Calculated properties

[r2SCAN] ZnCd3S4 (P-4m2, no. 115), In-on-Cd substitution (site 2 of 2), on 1 of 12 sublattice sites: lattice parameter a = 4.063 Å, c = 11.67 Å, average nearest-neighbor distance at the 4-coordinate dopant site = 2.559 Å, volume change per atom = 1.110 %
[r2SCAN] In2TiHf9 (P4/mmm, no. 123), Zr-on-Hf substitution (site 2 of 4), on 1 of 18 sublattice sites: electronic density of states near the Fermi level (within about 0.4 eV) = 0.995 states/eV per atom
[PBEsol] half-Heusler IrTaGe: bulk modulus B = 216 GPa
[r2SCAN] Li2Ba2ThS5 (C2/m), (010) surface, 8.4 Å film: VBM depth below vacuum = 4.84 eV
[PET-OMat-S (machine-learned potential)] Fe3PtNi4 (I4/mmm), Ga substituting for Pt, 1 in 4: substitutional energy = -0.03 eV
[HSE06] Pd9HfMg2 (P4/mmm, no. 123): electronic density of states near the Fermi level (within about 0.4 eV) = 0.552 states/eV per atom
[PBEsol] (010)-oriented CaP4 surface (P2_1/c, no. 14), 12.9 Å thick layer: surface energy = 0.79 J/m2
[HSE06] (10-10)-oriented SnAgY surface (P6_3mc, no. 186), 12.1 Å thick layer: work function Φ = 4.50 eV
[r2SCAN] Zn3CdS2Se2 (P-4m2, no. 115), P-on-S substitution, on 1 of 8 sublattice sites: lattice parameter a = 3.959 Å, c = 11.49 Å, average nearest-neighbor distance at the 4-coordinate dopant site = 2.406 Å, volume change per atom = -0.044 %
[TASK] Ti3Si5C8 (R3m): theoretical widest band gap in the vicinity of the Fermi level = 1.359 eV, theoretical energy of the lowest unoccupied state relative to the highest occupied state = 1.359 eV
[PBEsol+DMFT] Ga6FeY2, (111) film, ~15 Å thick, indexed on the ordered crystal's axes: theoretical energy band gap = 0.00 eV
[HISS] (100)-oriented MnW4 surface (I4/m, no. 87), 10.3 Å thick layer: electronic density of states near the Fermi level (within about 0.2 eV) = 0.399 states/eV per atom, degree of spin polarisation around E_F = 8.24 %, maximum spin magnetic moment on a single atom = 4.208 μB
[PET-OMat-S (machine-learned potential)] VRbCl6 (C2/m, no. 12) (remark: doubtful: it relaxed to a cell whose proportions differ from the given one's by over 8%): formation enthalpy = -1.44 eV atom⁻¹
[r2SCAN] (10-10)-oriented IrNaRb2Br6 surface (P-3m1, no. 164), 12.7 Å thick layer: surface energy = 0.11 J/m2
[HSE06] Sr4Cu2Al3 (C2/m), (010) surface, 8.0 Å film: theoretical energy band gap = 0.00 eV
[PBEsol] HfTiGa4Al6 (I-42m): cell volume per atom = 17.0 Å^3/atom
[PBEsol] Sn3AsTe2 (C2/m, no. 12): cell volume per atom = 28.2 Å^3/atom
[PET-OMat-S (machine-learned potential)] Hf5Bi4 (I4/m), (001) surface, 3.8 Å film: surface energy = 1.04 J/m2
[HSE06] In8P7As (Pmmm, no. 47): electronic density of states near the Fermi level (within about 0.4 eV) = 0.370 states/eV per atom
[PET-OMat-S (machine-learned potential)] ZnHgSTe (I2_12_12_1, no. 24), neutral Zn vacancy, 32-atom cell, chemical potentials of the pure elements: formation enthalpy = 2.02 eV
[HSE06] SnAg2Y2 (P4/mbm, no. 127) (remark: doubtful: it includes the strain energy of another functional's geometry): formation enthalpy = -0.49 eV atom⁻¹
[HSE06] (11-20)-oriented CuPd2Mg6 surface (P-3m1, no. 164), 6.9 Å thick layer: theoretical energy band gap = 0.00 eV
[HSE06] V3ScB8 (P6/mmm, no. 191), neutral B vacancy (site 2 of 2), cell size N_atoms = 48: electronic density of states near the Fermi level (within about 0.4 eV) = 0.234 states/eV per atom
[LDA] La6Ge3I5 (P-1, no. 2): electronic density of states near the Fermi level (within about 0.4 eV) = 0.257 states/eV per atom